Calculated properties

We ran PBE on TiSi5N8 in Pm and found that its computed band gap is 2.12 eV.
When trigonal ordered Si0.5Sn0.5 in P3m1 is calculated with r²SCAN, the elastic Debye temperature is 335.6 K.
When NaSbTe2 in P3m1 is calculated with r²SCAN, the volume is 40.0 Å³/atom.
When hexagonal Au3Cu3Sn2 in P-6m2 (-1% equibiaxial strain in (0001)) is calculated with PBE, the volume is 17.5 Å³/atom.
When trigonal Cu7GeSi in P3m1 is calculated with PBEsol (remark: doubtful: it includes the strain energy of another functional's geometry), the formation energy is -0.02 eV/atom.
We ran PET-OMat-S (machine-learned potential) on monoclinic Hf3MoN2 in Cc and found that its volume is 14.4 Å³/atom.
We ran PET-OMAD-S (machine-learned potential) on trigonal TaNbVN3 in P3m1 and found that its formation energy is -1.33 eV/atom.
We ran r2SCAN+rVV10 on rhombohedral ZnSiN2 in R3m (+1.5% equibiaxial strain in (10-10)) and found that its energy relative to the unstrained cell is 5.402 meV/atom and its mean in-plane stress, positive in tension is 5.429 GPa.
We ran PET-OMat-S (machine-learned potential) on tetragonal InYAl2N4 in P-42m and found that its elastic constant C44 is 63.88 GPa, its Poisson's ratio (Hill average) is 0.322, its longitudinal speed of sound in a polycrystal is 6.829 km/s, its transverse speed of sound in a polycrystal is 3.498 km/s and its elastic Debye temperature is 488.0 K.
We ran PBE+D3(BJ) on hexagonal WS2 in P63/mmc (+1.2% equibiaxial strain in (0001)) and found that its strain normal to the (0001) plane is -0.389 %.
When cubic elpasolite Rb2KVF6 (uniaxial strain ∥ [111]: -3.6%) is calculated with PBEsol, the magnetic moment is 0.20 μB/atom.
We ran LDA on monoclinic ZrMoSi4 in P2 (uniaxial strain ∥ [001]: +1.6%) and found that its volume is 14.5 Å³/atom.
We ran mBJ on monoclinic Ge6SSe2Te3 in C2/m (at 6 gigapascals) (remark: doubtful: the gap is so narrow that the bands may be crossed or inverted) and found that its computed smallest direct gap is 0.093 eV.
We ran HSE06 on tetragonal ordered Cd0.5Hg0.5S in P-4m2 and found that its computed smallest direct gap is 0.937 eV.
When trigonal ordered TiS1.5Se0.5 in P3m1 (biaxially strained by -2.4% in the (0001) plane, cell otherwise fixed) is calculated with PBE+D3(BJ), the density of states within about 0.2 eV of the Fermi level is 0.291 states/eV per atom, the energy relative to the unstrained cell is 12.20 meV/atom and the mean in-plane stress, positive in tension is -4.175 GPa.
When HfTiSi2 in P21/m is calculated with LDA, the volume is 15.4 Å³/atom.
We ran PBEsol on orthorhombic MnOsCoNi5 in Pmm2 and found that its density of states within about 0.2 eV of the Fermi level is 1.181 states/eV per atom, its spin polarisation near the Fermi level is -0.74 % and its largest spin moment on one atom is 3.313 μB.
We ran PBE on monoclinic GaAlO3 (uniaxial strain ∥ [010]: -3%) and found that its lattice constant a is 12.47 Å, its lattice constant b is 2.936 Å, its lattice constant c is 5.762 Å, its density is 4.676 g/cm³, its mean distance to the nearest neighbour is 1.811 Å and its shortest distance from Ga to its first shell of neighbours is 1.937 Å.
We ran PBEsol on tetragonal Ba6N2PSb in P4/mmm (remark: without LO-TO splitting) and found that its highest zone-center phonon is 353 cm-1.
When GeSi3O8 in Cmmm (-1.6% biaxial strain in the (001) plane) is calculated with PBE, the electron effective mass is 0.44 m_e.
When rhombohedral CdZrO3 in R3c (uniaxially strained by +3% along [1-100], zero transverse strain) is calculated with PBEsol, the electron effective mass is 0.41 m_e.
When tetragonal Na2La2Sn3O10 in I4/mmm is calculated with r²SCAN, the formation energy is -2.34 eV/atom.
We ran PBE on orthorhombic Pb2MnO4 in Fmmm and found that its largest spin moment on one atom is 2.640 μB.
We ran optB88-vdW on orthorhombic ordered Ge0.0625Si0.9375 in Amm2 (+1.5% equibiaxial strain in (010)) and found that its hole mass (harmonic mean over directions) is 0.225 m_e.